Calculated properties

rhombohedral Nb$_{4}$WSe$_{10}$ (R3m), +3% (0001) biaxial strain, out-of-plane dimension fixed
functional: r2SCAN+rVV10
electronic DOS in a window of about ±0.4 eV centered on the Fermi energy: 0.608 states/eV per atom
elastic strain energy: 24.22 meV/atom
average in-plane stress (σ$_{xx}$ + σ$_{yy}$)/2 (tensile > 0): 5.704 GPa

HfWO4 (P4/nmm), -1% biaxial strain in the (001) plane
functional: DFT-LDA
electronic DOS in a window of about ±0.4 eV centered on the Fermi energy: 0.713 states/eV per atom

Hf4GaO8 (F-43m)
functional: r2SCAN+SOC
electronic DOS in a window of about ±0.4 eV centered on the Fermi energy: 0.229 states/eV per atom

orthorhombic Hf$_{3}$Co$_{2}$Pt$_{2}$Si$_{5}$ (Pmm2)
functional: r2SCAN meta-GGA
electronic DOS in a window of about ±0.4 eV centered on the Fermi energy: 0.449 states/eV per atom

monoclinic MoWCoNi$_{2}$Si$_{4}$ (C2), under 12 GPa pressure
functional: r2SCAN meta-GGA
electronic DOS in a window of about ±0.4 eV centered on the Fermi energy: 0.429 states/eV per atom

tetragonal HfNbF$_{6}$ (P4/mmm), P4/mmm ordered phase, 67% dissimilar pairs
functional: DFT-LDA
electronic DOS in a window of about ±0.4 eV centered on the Fermi energy: 0.685 states/eV per atom

hexagonal Co$_{6}$TiSi$_{4}$ (P$\bar{6}$m2), under 4 GPa pressure
functional: DFT-LDA
electronic DOS in a window of about ±0.4 eV centered on the Fermi energy: 0.738 states/eV per atom

orthorhombic Al$_{3}$B$_{4}$Sb$_{5}$As$_{2}$ (Imm2)
functional: r2SCAN+rVV10
electronic DOS in a window of about ±0.4 eV centered on the Fermi energy: 0.059 states/eV per atom